Formula; Space group; Case; Theory; Remark; Result
c-silicon; -; chromium in an interstitial position (Cr_{i}), minimum-energy geometry along the jump path; r2SCAN; this method missed its lab check; elastic dipole P at charge +1, Fermi level at the valence band maximum, with P_ij = P δ_ij (positive for expansion of the host) 4.6 eV
IGZO; No. 10; vacancy on the zinc sublattice neighboring a vacancy on the oxygen sublattice (VZn–VO), cation-ordered phase, lowest-total-energy configuration at each defect charge; DD-r²SCAN; not checked against measurements; "minimum eigenvalue of the elastic dipole tensor P(q = +2), electron chemical potential at the VBM (positive for a defect that expands the host) -5.1 eV; middle of the three eigenvalues of the elastic dipole P, charge state q = +2, Fermi level pinned at the VBM, P > 0 for expansion 3.9 eV; largest elastic dipole eigenvalue at charge +2, Fermi energy at the valence-band maximum (positive if the lattice expands) 10.2 eV"
bare W(110); -; "reaction HfI4 → HfI3* + I* at a full inhibitor layer of butylphosphonic acid (bound by BuPO3H2 → PC4H10O3* + ½ H2; 5.4 per nm²), 1.48 nm² cell"; optB88-vdW//r²SCAN+rVV10; "not checked against measurements; from a constrained structure, not a true saddle"; "transition-state energy relative to the separated reactants 7.88 eV; activation barrier relative to the adsorbed state 8.66 eV; change in transition-state energy due to the inhibitor (inhibited − uninhibited, most favorable site on each) 12.35 eV"
Si3H8(ads) → SiH3SiH2SiH2(ads) + H(ads) on Si-terminated Mo5Si3(110); -; -; r²SCAN+rVV10//rev-vdW-DF2; "the same calculation in rev-vdW-DF2 missed its lab check; it probably has a faster way to split; no saddle, as the path falls straight to the products; a reactant or product has no intact minimum; further bonds break past the saddle"; peak energy of the proposed reaction pathway with respect to the gaseous reactant -2.15 eV
zinc-blende Si0.5Ge0.5; No. 216; vacancy on the germanium sublattice (VGe), an ordered alloy, charge -2, spin 1, about D2d symmetry, nucleus: Ge with 4 Si at 2.41 to 2.51 Å, 2.51 Å from the atom with the most spin, mean of 4 alike; HSE06; "a lower, rearranged state exists; the state is in doubt; the isotropic part lacks core polarization"; "germanium-73 hyperfine tensor eigenvalue closest to zero -15.8 MHz; ⁷³Ge hyperfine principal value A_2 (ordered by magnitude) -16.4 MHz; largest-magnitude principal value of the ⁷³Ge hyperfine tensor -20.7 MHz"
gaseous V(NEtMe)2; -; name: bis(ethylmethylamido)vanadium; ωB97M-V without VV10//ωB97X-D3(BJ); not checked against measurements; isotropic static electronic polarizability 19.7 Å^3
Zr(NMe2)4 adsorbed on bare NiAl(110); -; coverage 1.08 per nm², intact; r²SCAN+rVV10; -; "net atoms-in-molecules (Bader) charge on the adsorbate -0.50 e; change in surface work function due to the adsorbate -1.50 eV"
RuAl(110) (clean surface); -; "surface Ru atom (bonded to 6 Al and 4 Ru, and to S of the adsorbate; 0.2 Å above the adsorbate-free surface's top heavy atom) beside intact adsorbed thiophene, surface coverage 1.00 nm⁻²"; PBEsol ΔSCF on r²SCAN+rVV10 geometries; "its lab check passed, but had no case like this; its calibration, in a metal, may not carry over; at best metastable, as a reacted form is lower"; Ru 3d5/2 core-level binding energy (CLBE, Fermi-level reference, aligned to one measured peak) 278.89 eV
amorphous indium gallium zinc oxide with an atomic ratio of In:Ga:Zn = 4:1:1; -; "O atom (bonded to 1 In, 1 Ga and 2 Zn; 3.25 Å from the defect) at interstitial H (charge +1; as a hydroxyl; nearest metals In at 2.3 Å, In at 2.6 Å, Zn at 2.6 Å, In at 2.6 Å and In at 2.8 Å)"; r2SCAN; "not checked against measurements; a learned potential made the glass; without the cell's charged background, about 0.2 eV higher per unit of positive charge; with the core hole its sign may differ"; "initial-state O 1s core-level binding energy shift relative to the O average in the defect-free film 0.37 eV; defect-induced initial-state shift in the O 1s binding energy of the same atom 0.08 eV"
a-InGaZnO (In:Ga:Zn = 1:1:2) with one O atom replaced by Cl; -; average over sites; DD-PBE0; "a learned potential made the glass; not checked against measurements; some of its traps are shallow in r2SCAN, and may ionise in a larger cell"; (1+/1-) charge transition level below the CBM -0.42 eV
reaction Ta((CH3)3CNH)(NH)* → Ta((CH3)3CN)(NH)* + H* on N-terminated ε-TaN(10-11); -; -; r²SCAN+rVV10//rev-vdW-DF2; this method puts whole depositions too far uphill; ΔE_r (each adsorbed species calculated separately) -0.90 eV
solid Ta(C5H10N)5 (C5H10N has SMILES C1CC[N-]CC1); -; molecular solid, P21/c, 4 f.u. per primitive cell; PBE0-D4//rev-vdW-DF2; the same calculation in rev-vdW-DF2 missed its lab check on differences between like compounds; "static sublimation energy without vibrational contributions 120.3 kJ/mol; estimated sublimation enthalpy ΔH_sub at 298 K (static ΔE_sub − 2RT) 115.4 kJ/mol; DFT-D4 dispersion term in the electronic sublimation energy 154.8 kJ/mol"
charge-compensated Gd/Ge co-doped polar orthorhombic ZrO2 (Pca2_1) with Gd on 6.25% and Ge on 3.12% of cation sites and vacancies on 1.56% of O sites; -; zero external stress, random alloy modelled by one Zr29Gd2GeO63 SQS; LDA; not checked against measurements; "Hill average of the bulk modulus, K_H 208 GPa; isotropic aggregate shear modulus, (G_V + G_R)/2 88 GPa"
bare Cu(111) versus β-Si3N4(0001) with 6.0 OH and 6.0 NH per nm²; -; initial uptake of HfCl4 with no inhibitor, partial pressure of the precursor: 10 Pa; transition-state theory on optB88-vdW//r²SCAN+rVV10 (no better than guessing on published processes); "r2SCAN+rVV10 missed its lab check on sticking probabilities; first steps on ideal surfaces, not a film's selectivity; the limits are for a further step that takes 1 s or no time; the slab has a lower form; this approach missed its lab check on selectivity; uptake on hydroxylated Si3N4 may be too low"; "lower bound of log10 of the Cu(111)-to-hydroxylated-Si3N4 uptake-rate ratio at 150 °C -8.1; lower bound of log10 of the Cu(111)-to-hydroxylated-Si3N4 uptake-rate ratio at 250 °C -9.6; lower bound of log10 of the Cu(111)-to-hydroxylated-Si3N4 uptake-rate ratio at 350 °C -4.6; upper limit of the base-10 logarithm of the rate of uptake on Cu(111) relative to that on hydroxylated Si3N4 at 150 °C 6.5; upper limit of the base-10 logarithm of the rate of uptake on Cu(111) relative to that on hydroxylated Si3N4 at 250 °C 6.2; upper limit of the base-10 logarithm of the rate of uptake on Cu(111) relative to that on hydroxylated Si3N4 at 350 °C 6.0"
polar orthorhombic (Pca21) ZrO2 with Ca on 3.12% of the cation sites and compensating vacancies on 1.56% of the O sites; -; (111) film at +3% biaxial strain, one quasi-random Zr31CaO63 cell, single domain, axis 1 the long one and 3 along the polarization as counted from fluorite; LDA; not checked against measurements; "elastic modulus C11 290 GPa; elastic modulus C22 370 GPa; elastic modulus C33 374 GPa; elastic modulus C23 120 GPa; elastic modulus C13 90 GPa; elastic modulus C12 112 GPa"
a-InZnO (In:Zn = 1:3); -; "Zn atom (bonded to 4 O; 3.08 Å from the defect) at an O vacancy holding two H (charge 0; as two H on metals; the missing O was bonded to 2 In and 2 Zn; nearest metals Zn at 1.9 Å, Zn at 2.3 Å, In at 2.4 Å, In at 2.6 Å and Zn at 2.7 Å)"; LAK on r²SCAN geometries; "such values missed their lab check; a learned potential made the glass; includes a lasting rearrangement of the glass"; ⁶⁷Zn NMR quadrupolar coupling parameter C_Q -26.4 MHz
gas-phase silylation Ru(Me-amd)2(CO)2 + Si2H6 → Ru(Me-amd)(SiH3)(CO)2 + SiH3N(C(CH3)(NCH3))(CH3); -; Me-amd: N,N'-dimethylacetamidinate; PW6B95-D3(BJ)//ωB97X-D3(BJ); not checked against measurements; Δ‡H at 298 K (singlet PES, referenced to separated reactants) 90.5 kJ/mol
a-InGaO (In:Ga = 1:1); -; O atom (bonded to 2 In and 2 Ga at 1.89 to 2.51 Å), quenched, defect-free, sample ID 2; HSE06 on r²SCAN geometries; "such values missed their lab check; a learned potential made the glass"; ¹⁷O C_Q -3.15 MHz
C at the coincidence interface of Cu(111) with N-terminated WC-type TaN(0001); -; substituting on the most compressed Cu site, one solute atom per 0.66 nm², matched at 4:3 surface cells, rotated by 30°, TaN strained by -0.6% and -0.6%; r2SCAN; "not checked against measurements; an idealized interface, with no sites tried inside the TaN"; E_seg relative to an interstitial site in bulk Cu (negative if bound) -0.33 eV
amorphous indium gallium zinc oxide with an atomic ratio of In:Ga:Zn = 3:2:1; -; "O atom (bonded to 3 In and 1 Ga; 2.57 Å from the defect) at an O vacancy holding one H (charge +1; as H on metal; the missing O was bonded to 2 In and 2 Ga; nearest metals In at 2.0 Å, Ga at 2.3 Å, In at 2.3 Å, Ga at 2.4 Å and In at 2.9 Å)"; r2SCAN; "not checked against measurements; a learned potential made the glass; without the cell's charged background, about 0.2 eV higher per unit of positive charge; with the core hole its sign may differ"; "initial-state O 1s core-level binding energy shift relative to the O average in the defect-free film 0.75 eV; defect-induced initial-state shift in the O 1s binding energy of the same atom 0.09 eV"
free-standing pristine h-BN monolayer with one Cr adatom; -; -; RPBE on r²SCAN+rVV10 geometries; the same calculation in r2SCAN+rVV10 missed its lab check; "binding energy at the global-minimum site with respect to the free atom, positive if bound -0.13 eV; penetration transition-state energy vs. free atom 5.78 eV"
gaseous TaCl3(NMe2); -; name: trichloro(dimethylamido)tantalum; binary-encounter-Bethe (BEB) theory on Hartree-Fock orbitals with an ωB97M-V threshold; "not checked against measurements; Hartree-Fock's electronic state may differ from DFT's"; "Maxwellian-averaged ionization rate coefficient at an electron temperature of 2 eV 6.1e-16 m³/s; Maxwellian-averaged ionization rate coefficient at an electron temperature of 3 eV 4.2e-15 m³/s; Maxwellian-averaged ionization rate coefficient at an electron temperature of 5 eV 2.6e-14 m³/s; Maxwellian-averaged ionization rate coefficient at an electron temperature of 10 eV 1.4e-13 m³/s"
iridium; No. 225; isolated 3.08 nm thick (100) slab, number of atomic layers N = 16; RPBE on rescaled r²SCAN geometries; this method missed its lab check on elements' work functions; Φ 5.41 eV
HCl/graphene (freestanding); -; not dissociated, surface concentration 0.77E14 cm-2; rev-vdW-DF2//r²SCAN+rVV10; not checked against measurements; E_slab+ads − E_slab − E_ads,free -0.15 eV